Calculations on the reaction Ru(chd)(CO)2* + H2 → Ru(chd)(CO)(H2)* + CO on product state of Ru(chd)(CO)3 → Ru(chd)(CO)2* + CO on amorphous Al2O3 with 7.2 OH per nm² (A = 1.11 nm² per cell) with r2SCAN+rVV10 (remark: one patch of a glass that a learned potential made; the slab has a lower form) yield a dTS(Ru–H) of the bond formed in the reaction of 2.63 Å, a dTS(Ru–C) of the bond cleaved in the reaction of 2.67 Å and a lower bound on the imaginary frequency of the transition state of 266 1/cm.